DFT results

We ran r2SCAN on HSE06 geometries on a F substitutional on O next to a La substitutional on Hf in monoclinic hafnium(IV) oxide (charge +1, spin 1/2, on the O site with 3 Hf at a mean 2.08 Å, about C1 symmetry, nucleus: Hf with 7 O at 2.03 to 2.23 Å, 3.11 Å from the atom with the most spin) and found that its net spin within the atom's Voronoi cell is -0.004 electrons.
When a N substitutional on O next to a S substitutional on O in ZnO (zinc monoxide) (charge 0, spin 1/2, about Cs symmetry, nucleus: Zn with 3 O at 1.96 Å and 1 S at 2.29 Å, 5.22 Å from the atom with the most spin) is calculated with r2SCAN on HSE06 geometries (remark: the isotropic part lacks core polarization), the a_iso(⁶⁷Zn) is 1.39 MHz and the ⁶⁷Zn anisotropic hyperfine constant b (A∥ = a + 2b) is 1.68 MHz.
When Ni_i in amorphous Nb2O5 (q = +3, average of the lowest-energy sites of the cells) is calculated with DFT-r2SCAN (remark: a learned potential made the glass), the QTAIM charge of Ni is 1.46 e and the total spin magnetic moment is 1 μB.
We ran rev-vdW-DF2//r2SCAN+rVV10 on Ti(NMe2)4 adsorbed on Si(111), with one Cl on each top Si atom (coverage 0.87 per nm², intact) (remark: not checked against measurements; the gap nearly closes, so it's sensitive to the cell and method) and found that its adsorption energy, defined as E(adsorbate/surface) − E(surface) − E(free adsorbate) is -0.52 eV.
We ran r2SCAN ΔSCF on a N-on-B antisite next to a Si substitutional on B in h-boron nitride in P63/mmc, #194 (at the measured lattice, charge +1, atom: N with 3 N at 1.46 to 1.49 Å, part of the defect) (remark: such values missed their lab check) and found that its binding-energy shift of the N 1s photoemission peak from its position in the defect-free material is 4.56 eV, its initial-state N 1s binding-energy shift with respect to the pristine crystal is 4.83 eV and its final-state relaxation contribution to the N 1s BE shift from the perfect-lattice value is -0.27 eV.
We ran DFT-HSE06 on V_N + H near the SiO2/GaN(1-100) interface (z = 0.5 Å into GaN, with z = 0 at interface 1) (remark: one site in one model; the defect moves or rebonds away from this site; includes a wider rearrangement of the stack; the passivant doesn't stay bonded at the defect; its depth differs with its charge; not checked against measurements) and found that its H binding energy E_b (free-atom reference, E_F at the GaN VBM, positive = bound) is 2.93 eV.
When hfac ligand transfer from BH2OC(CF3)(CHC(CF3)(O))* to the Ru(0001) surface to give BH2* (hfac: hexafluoroacetylacetonate) is calculated with harmonic transition-state theory on optB88-vdW//rev-vdW-DF2 (remark: the same calculation in rev-vdW-DF2 missed its lab check on barriers; a lower, chelated state may have been missed), the log10 k_f(200 °C) in s⁻¹ is 5.6, the log10 k_f(300 °C) in s⁻¹ is 6.9 and the log10 k_f(400 °C) in s⁻¹ is 7.8.
We ran r2SCAN with HSE06 band edges + a hydrogenic model with r2SCAN's band mass on a Zn substitutional on Ga in Ga3AlP4 in P-43m, #215 (chemically ordered alloy) (remark: this method missed its lab check) and found that its (0/-1) charge transition level above the VBM is 0.08 eV and its (0/-1) charge transition level below the CBM is 2.21 eV.
When an O atom (bonded to 2 In and 1 Zn; 3.63 Å from the defect) at interstitial H (charge +1; as a hydroxyl; nearest metals Ga at 2.4 Å, Zn at 2.6 Å, In at 2.7 Å, Ga at 3.2 Å and Zn at 3.3 Å) in low-density amorphous structure of InGaZnO4 at 4.75 grams per cubic centimetre is calculated with HSE06 on r2SCAN geometries (remark: such values missed their lab check; a learned potential made the glass; includes a lasting rearrangement of the glass), the nuclear quadrupole coupling constant C_Q of ¹⁷O is 3.04 MHz.
When a free-standing (001) film of 6 cation layers cut from polar orthorhombic (Pca21) ZrO2 (polar axis c, 1×2 cell, with 2 × (OH⁻ added on the positive face and H⁺ added on the negative face), doped with 1 N for O and 1 F for O per 53 Å² cell, dopants in the outermost cation layer at the polarization's negative face) is calculated with r2SCAN on r2SCAN+rVV10 geometries (remark: the same calculation in r2SCAN+rVV10 missed its lab check), the dopant segregation energy ΔE_seg from the middle of the film (negative when favoured) is -1.515 eV per N.
When Se-doped 2H-WS2 (P63/mmc) with 1% of S sites substituted (3.7×10²⁰ cm⁻³) (layered crystal in bulk form, neutral dopant superlattice, r2SCAN+rVV10 cell parameters of the undoped host, SOC excluded) is calculated with TASK on r2SCAN+rVV10 geometries (remark: not checked against measurements), the undoped-host energy of the conduction valley 0.25 of the way from K toward H, measured from the CBM is 0.022 eV and the change in the conduction valley energy at 0.25 of the K→H path relative to the band edge due to doping is 0.010 eV.
We ran DFT-PBEsol on a kink on the close-packed B-type step (triangular microfacet) on the (111) surface of Ir (iridium) in Fm-3m, #225 (kinked (17 19 9) surface without reconstruction, kink separation 12.2 Å, terraces of width 7.8 Å, 8-coordinate iridium atom counting bonds up to 3.25 Å) and found that its z − z_bulk (z along the outward normal of the vicinal surface) is -0.10 angstrom, its average relative bond-length change Δd/d_bulk is -1.6 % and its occupied d-band center relative to the Fermi level is -3.07 eV.
When a B substitutional on Si next to the Cu interstitial in quartz (silicon(IV) oxide) in P3221, #154 (spin state with total moment 1 μB for defect charge -1 and 0 μB for defect charge -2, metastable form of the defect at charge -1) is calculated with HISS (remark: it has rearranged away from the named sites; one charge is never the lowest (negative U); such barriers missed their lab check, and real ones can be far lower), the ΔE_b for electron capture, q = -1 (classical, from potential energy curves along the configuration coordinate) is 1.73 eV and the non-radiative electron-capture barrier by Marcus theory, starting from charge state -1 is 1.11 eV.
We ran r2SCAN on r2SCAN+rVV10 geometries on an N atom (bonded to 2 H and N) of intact adsorbed N2H4 on bare Si0.5Ge0.5(100) in the p(2×2) buckled-dimer reconstruction (adsorbate coverage of 0.82 per nm²) (remark: one random arrangement of the alloy) and found that its Bader effective charge of nitrogen in the ground state is -0.74 e.
When an O atom (bonded to 2 In and 1 Zn; 3.84 Å from the defect) at an O vacancy (charge +2; the missing O was bonded to 2 In and 2 Zn; nearest metals Zn at 2.3 Å, In at 2.3 Å, In at 2.3 Å, Zn at 2.8 Å and Zn at 3.2 Å) in a-In–Ga–Zn–O with cation ratio In:Ga:Zn = 1:1:2 is calculated with DFT-r2SCAN (remark: not checked against measurements; a learned potential made the glass; without the cell's charged background, about 0.2 eV higher per unit of positive charge; with the core hole its sign may differ), the initial-state contribution to the O 1s binding energy shift from the average over O atoms in the defect-free film is 0.01 eV and the O 1s binding energy shift without final-state effects, relative to the same atom in the absence of the defect is 0.10 eV.
When a substitutional Y dopant in diamond (carbon) (M_tot = 1 μ_B at q = 0, M_tot = 0 μ_B at q = -1) is calculated with DFT-r2SCAN (remark: such energies were too low in their lab check), the classical (Franck-Condon) emission energy for radiative electron capture at charge 0 is 2.06 eV, the Franck-Condon photoionization energy for electron release from charge -1 is 2.86 eV, the vertical photoluminescence energy for hole capture at charge -1 is 1.50 eV and the Franck-Condon photoionization energy for hole release from charge 0 is 2.30 eV.
When HCO adsorbed on Mo(110) precovered with 1.1 PhMe per nm² (1.75 nm² cell) is calculated with rev-vdW-DF2, the net adsorbate charge (Bader partitioning of the electron density) is -1.21 e, the work function change upon adsorption, ΔΦ is -0.02 eV and the ω_max of the adsorbate (harmonic) is 2928 cm⁻¹.
When the reaction Si-O + H2 → Si-H + H-O of one molecule with one Si-O bond in amorphous MgSiO3 (at one 1.68 Å bond picked as typical, with the attacked Si bonded to 4 O, and the leaving O to 2 Si and 1 Mg at angles of 90° and 154° to the bond) is calculated with PBE0-D3(BJ) on r2SCAN+rVV10 geometries (remark: the same calculation in r2SCAN+rVV10 missed its lab check on reaction energies; a learned potential made the glass; other bonds change too; the search is unsure in glasses with a metal), the overall reaction energy from the free gas molecule and guest-free glass to the product (negative if downhill) is 1.51 eV.
When S on Zn's site in zinc-blende ZnS in F-43m (charge +1, Cs but nearly C2v symmetry, local vibrational mode: the 2nd highest of 3, an asymmetric S-S-S stretch) is calculated with DFT-r2SCAN (remark: may lie within the host's longitudinal optical band), the harmonic frequency shift Δω for ³⁴S relative to ³²S at the defect's sulfur site is -2.9 cm⁻¹.
When Ga2O3 (gallium sesquioxide) in C2/m, #12 (prototype: β-Ga2O3, cell: b < c < a, beta = 104°, compression ∥ [001], other σ_ij = 0) is calculated with DFT-r2SCAN, the ρv² of the softest acoustic phonon as q → 0 (compressive strain ε = 10%) is 8.6 GPa.
When a single Al adatom at an A-type step on Al(111) with Cu in every other edge site is calculated with RPBE (remark: the same calculation in r2SCAN+rVV10 missed its lab check on barriers; the added element's arrangement is assumed), the terrace hopping barrier, upper terrace is 0.058 eV, the hop barrier for an adatom attached at the step's foot, moving along the step is 0.438 eV, the E_a for step descent by hopping (initial state at the upper step edge) is 0.004 eV, the E_ES (hopping), descent saddle relative to terrace saddle is -0.007 eV, the energy barrier for an adatom at the upper step edge to descend by exchange with a step-edge atom is 0.004 eV and the ES barrier for descent by exchange, E_saddle(step) − E_saddle(terrace) is -0.007 eV.
When the elementary step SiH3Cl* → SiH3* + Cl* on the Cp-precovered (4.0 per nm²) Si-terminated CoSi2(111) surface (periodic surface cell of 1.49 square nanometres) is calculated with harmonic transition-state theory on rev-vdW-DF2 (remark: this method missed its lab check on clean surfaces' barriers; the layer has a lower arrangement that the search missed; a structure isn't fully relaxed; a lower path, on which other bonds change too, may exist; the barrier may be too low, as DFT didn't follow the whole path), the log10 k_f(200 °C) in s⁻¹ is -3.7, the log10 k_f(300 °C) in s⁻¹ is -0.7, the log10 k_f(400 °C) in s⁻¹ is 1.5 and the base-10 logarithm of the reaction probability per incident gas molecule at 300 °C, if not blocked by the layer is -13.1.
When one impact of a neutral 25 eV Ar atom on β-phase Si3N4(0001) with NH2 at 6.0 and NH at 6.0 per nm², following replacement of 4.0 NH2 per nm² with Cl (along the normal, straight-in line passing 1.45 Å from Cl (z = +0.3 Å) and 1.65 Å from H (z = −0.8 Å), z from the top, slab at 0 K, when the projectile feels its largest force) is calculated with DFT-r2SCAN (remark: not checked against measurements; one trajectory, not a mean), the E_pot relative to the resting slab plus the isolated projectile is 9.29 eV.
When an N vacancy close to the Si3N4/Al0.25Ga0.75N interface for the two polar orientations of Al0.25Ga0.75N (5.9 Å into the Al0.25Ga0.75N from interface 2, the N face, (000-1), of Al0.25Ga0.75N against Si3N4, total charge +1, reaction: the N vacancy + H2 → 2 H on its cations) is calculated with HISS (remark: one path at one site in one model; not checked against measurements), the E_TS − E_FS is 2.41 eV.